Computed values

At the r²SCAN+rVV10 level, the reaction O-In(NMe2)2* + NH3 → O-In(NH2)(NMe2)* + HNMe2 (co-reactant's ligand exchange; following O-H* + In(NMe2)3 → O-In(NMe2)2* + HNMe2; the grafted In is bonded to one O and one OH of the surface) on OH-terminated α-cristobalite SiO2(101) with 4.9 OH nm⁻² as single silanols (A_cell = 1.63 nm²) (remark: this method missed its lab check on barriers; a barrierless path may exist; a higher saddle may lie on the way; a lower path may exist; the saddle covers only a later part of the step; the starting surface has a lower form) shows an E_act (adsorbed reactants → TS) of 0.39 eV and a ΔETS (vs. separated reactants) of -0.50 eV.
At the r²SCAN+rVV10 level, the reaction Ga(CH3)3(g) → Ga(CH3)2* + CH3* (dissociative adsorption; Ga(CH3)2 goes to the As atom and CH3 to the In atom) at a threefold atom at the trench's edge and the dimer atom that it bears (bare In and bare As) on clean InAs(001)-β2(2×4) (in-plane supercell area 2.96 nm²) (remark: this method missed its lab check on barriers) shows a barrier height referenced to the adsorbed state of 0.00 eV, an energy of the transition state above the separated reactants of -0.82 eV, a reverse activation energy of 0.36 eV and an energetic span δE, max(Ej − Ei) with state j after state i of 0.00 eV.
According to rev-vdW-DF2//r²SCAN+rVV10, the etch step (*N)2SiF2 + HCl(g) + NH3(g) → (*N)SiClF2 + *NH + NH3(g) (HCl breaking the Si-N back bond, with NH3 as the proton's relay; once the site has reacted with 1 HF; the site also has a dative bond to *NH2) on β-Si3N4(0001) with 6.0 NH2 and 6.0 NH per nm² (1.50 nm² cell) (remark: r2SCAN+rVV10 missed its lab check on barriers; a higher saddle may lie on the way; other bonds change too; the saddle covers only a later part of the step) has an E_act (adsorbed reactants → TS) of 2.79 eV and a ΔETS vs. isolated reactants of 1.20 eV.
At the r²SCAN+rVV10 level, the reaction O-Zr(NMe2)3* + H2O → O-Zr(NMe2)2(OH)* + HNMe2 (co-reactant's ligand exchange; following O-H* + Zr(NMe2)4 → O-Zr(NMe2)3* + HNMe2; the grafted Zr is bonded to two O of the surface) on monoclinic HfO2(-111) ALD starting surface with 2.3 terminal hydroxyls and 2.3 bridging hydroxyls (OH) per nm² (in-plane supercell area 1.31 nm²) (remark: this method missed its lab check on barriers; the barrier may be largely the molecule's release from another site) shows a barrier height referenced to the adsorbed state of 1.38 eV, an energy of the transition state above the separated reactants of 0.02 eV and an activation energy of the reverse reaction starting from the adsorbed products of 1.25 eV.
According to HSE06-D3(BJ)//r²SCAN+rVV10, the ligand transfer F* + SiCl3(CH3) → Cl* + SiFCl2(CH3), which hands Cl to a top Zr atom (originally bonded to 6 F) on β-ZrF4 (100) facet (1.54 nm² slab cell) (remark: r2SCAN+rVV10 missed its lab check on barriers) has an E(TS) − E(adsorbed state) of 0.88 eV, a ΔETS (relative to the separated reactants) of 0.20 eV, an Ea,rev (from the adsorbed products) of 0.93 eV and an effective barrier including desorption, defined as the largest rise from any state to a later state of 0.88 eV.
According to rev-vdW-DF2//r²SCAN+rVV10, the reaction N-Ta(NMe2)4* + N → N-Ta(NMe2)3(NMeCH2)* + NH (hydrogen abstraction by a radical; following N-H* + Ta(NMe2)5 → N-Ta(NMe2)4* + HNMe2; the grafted Ta is bonded to one N of the surface) on θ-phase TaN(0001) with one monolayer of NH occupying the lattice sites of the next N layer (in-plane supercell area 0.89 nm²) (remark: not checked against measurements; its electronic state is in doubt) has a barrier height referenced to the adsorbed state of 0.62 eV, an energy of the transition state above the separated reactants of 0.18 eV, an activation energy of the reverse reaction starting from the adsorbed products of 1.25 eV and an energetic span of the reaction path, desorption included (largest rise from any state to a later one) of 1.01 eV.
At the rev-vdW-DF2//r²SCAN+rVV10 level, the etch step (*Si)2Si(OH)2 + H2O(g) + H2O(g) → (*Si)Si(OH)3 + *SiH + H2O(g) (H2O breaking the Si-Si back bond, with a second H2O as the proton's relay; once the site has reacted with 1 H2O) on dimerized Si0.5Ge0.5(100)-(2×1) with all dimer atoms singly capped by hydrogen (reacting Si initially bonded to two O (1.64, 1.65 Å) and two Si (2.36, 2.36 Å), breaking the 2.36 Å bond, cell area 1.22 nm²) (remark: r2SCAN+rVV10 missed its lab check on barriers; one random arrangement of the alloy) shows an E_act (adsorbed reactants → TS) of 1.49 eV, a ΔETS vs. isolated reactants of 0.44 eV and a reverse barrier height measured from the adsorbed product state of 1.43 eV.
At the r²SCAN+rVV10 level, the etch step (*Si)(*SiH)2SiH + H2O(g) + H2O(g) → (*SiH)2SiH(OH) + *SiH + H2O(g) (H2O breaking the Si-Si back bond, with a second H2O as the proton's relay) on slab of Si(110) whose top-layer atoms are each capped with one H (A_cell = 1.25 nm²) (remark: this method missed its lab check on barriers; a higher saddle may lie on the way; a lower path may exist; the saddle covers only a later part of the step) shows an E_act (adsorbed reactants → TS) of 1.75 eV and a ΔETS vs. isolated reactants of 1.21 eV.
At the RPBE//r²SCAN+rVV10 level, the etch step *TiCl2 + *O + HF(g) + H2O(g) → *TiCl2-F + *O-H + H2O(g), where F is shared with Ti (HF splitting its H-F bond over TiCl2 and O, with H2O as the proton's relay) on chlorinated rutile TiO2(110) surface with 2.6 terminal and 2.6 bridging Cl atoms per nm² (initial bonds (Å) of one Ti at the site: O 1.83, O 1.84, O 1.96, O 2.01, Cl 2.47, Cl 2.50, cell area (nm²): 1.15) (remark: not checked against measurements; a barrierless path may exist; a higher saddle may lie on the way; includes the strain of a crowded layer; sensitive to the slab's thickness; the barrier may be largely the molecule's release from another site; the saddle covers only a later part of the step) shows an E(TS) − E(adsorbed state) of 0.78 eV and a ΔETS (relative to the separated reactants) of 0.13 eV.
At the r²SCAN+rVV10 level, the etch step (*Ge)(*GeH)2Ge(OH) + H2O(g) + NH3(g) → (*GeH)2Ge(OH)2 + *GeH + NH3(g) (H2O breaking the Ge-Ge back bond, with NH3 as the proton's relay) on Ge(110), with one H on each top Ge atom (1.36 nm² cell) (remark: this method missed its lab check on barriers; a higher saddle may lie on the way; the saddle covers only a later part of the step) shows an E_act (adsorbed reactants → TS) of 1.82 eV and a ΔETS vs. isolated reactants of 0.92 eV.
At the r²SCAN+rVV10 level, the reaction BH2* → BH* + H* (decomposition of an adsorbed fragment; the group's H moves to a surface C atom that is bonded to its site) at the two atoms of one dimer (C-BH2 and bare C) on otherwise H-covered diamond(001)-2×1 (in-plane supercell area 1.01 nm²) (remark: this method missed its lab check on barriers; the surface rearranged as it relaxed) shows an activation energy of 1.16 eV.
At the rev-vdW-DF2//r²SCAN+rVV10 level, the reaction WF5* → WF4* + F* (further dissociation; following WF6 → WF5* + F*; the grafted W is bonded to four Ta of the surface) on clean (110) surface of Ta (in-plane supercell area 1.23 nm²) (remark: not checked against measurements; its electronic state is in doubt; the starting surface has a lower form) shows an activation energy of 0.21 eV.